First-principles data

DFT-HSE06 predicts that MgZn3Se2Te2 [P3m1] has a calculated band gap of 1.7 eV.
RPBE gives PbRuS4 [Cmmm] a calculated band gap of 0.0 eV.
DFT-PBE predicts that NbPtS4 [P2/m] has a calculated band gap of 0.0 eV.
DFT-HSE06 gives cubic rubidium hexafluorosilicate (+1% strain along [001], no Poisson relaxation) a calculated band gap of 9.1 eV.
PBE0@PBE predicts that GeSi3 [Imm2] (+1.5% (010) biaxial strain, out-of-plane dimension fixed) has a calculated band gap of 1.5 eV.
WC gives Mg6ZnS7 [R-3m] a calculated band gap of 1.9 eV.
HSE06+D3(BJ)-ATM predicts that GeSi4C5 [R3m] has a calculated band gap of 2.0 eV.
HSE06@PBE predicts that chalcopyrite silver gallium telluride has a calculated band gap of 1.1 eV. Experimentally, AgGaTe2 (I-42d) has a band gap of 1.32 eV (chalcopyrite, 300 K).
DFT-PBEsol predicts that In3NAsSb [P3m1] (+1.6% biaxial strain in the (0001) plane, other dimensions held) has a calculated band gap of 0.0 eV.
DFT-PBEsol gives TaRuCN [P-6] a calculated band gap of 0.0 eV.
DFT-PBE predicts that Sn3Ge [C2/m] (+0.75% uniaxial strain along [100]) has a calculated band gap of 0.0 eV.
DFT-PBE gives wurtzite gallium nitride [P63mc] (lattice fixed to that of AlN) a calculated band gap of 2.4 eV. In the lab, unstrained GaN (wurtzite, P63mc) shows a band gap of 3.4 eV (at Γ).
DFT (LDA) predicts that Zn3Sb2 (trizinc diantimonide) [P42/nmc] has a calculated band gap of 0.0 eV.
RPBE gives CoCuIr4O8 [F-43m] a calculated band gap of 0.0 eV.
PBE+D3(BJ) predicts that In2Ga2AsSb3 [Imm2] (under an applied pressure of 0.5 GPa) has a calculated band gap of 0.0 eV.
PBE+D3(BJ) gives NbWSe4 [P-6m2] (under biaxial strain of +2.4% in the (0001) plane) a calculated band gap of 0.0 eV.